Simulation summary

formula  space group  theory  result
NbSe2Br2  C2/m, no. 12  r2SCAN+D4  ΔE_f -0.9 eV atom⁻¹
LiAg2BiNiO5  C2/m  r2SCAN+U  net magnetic moment μ 0.0 μB per atom
Lu3Zn2Ga3WO14  P321, no. 150  DFT-r2SCAN  ρ 7.71 g/cc; ΔE vs. competing phases 192 meV/atom; cohesive energy (E_coh) 5.64 eV atom⁻¹
Li2Mn3B2O7  Cc, no. 9  DFT-r2SCAN  ρ 3.91 g/cc; ΔE vs. competing phases 50 meV/atom; cohesive energy (E_coh) 5.46 eV atom⁻¹
CsCl-type HfOs  -  DFT-r2SCAN  shear modulus 131 GPa; tensile modulus 331 GPa
Cs2Mn3Se4  Ibam, no. 72  DFT-PBE  ΔE_f -0.8 eV atom⁻¹
NaCdF3  Pna21  DFT-r2SCAN  volume 14 Å³ per atom
Eu2AlF7  C2/m, no. 12  DFT-PBE  volume 15 Å³ per atom
RbAl2TaTe6  P1, no. 1  r2SCAN+rVV10  ΔE_f -0.5 eV atom⁻¹
BeAl2SiP4  Pc, no. 7  DFT-r2SCAN  ΔE_f -0.6 eV atom⁻¹
RbAuCl2  I4/mcm, no. 140  DFT-HSE06  calculated bandgap 3.9 eV
Hf2ZrBeN  Cmcm, no. 63  DFT-r2SCAN  ρ 10.02 g/cc; ΔE vs. competing phases 4 meV/atom; cohesive energy (E_coh) 6.31 eV atom⁻¹; N(E_F) 0.69 per eV per atom